YSc2Sn (P4/mmm) / r²SCAN / volume: 25 Å³/atom
Y4In2O (P21/m) / r²SCAN / elastic constant (C46): -3.3 GPa